Calculated properties

orthorhombic SnGe₂ (Imma), (110) face, 6.0 Å film, hydrogen-capped | DFT-r2SCAN | slab thickness between the outermost non-H nuclei: 5.309 Å | minimum interatomic distance excluding H atoms: 2.432 Å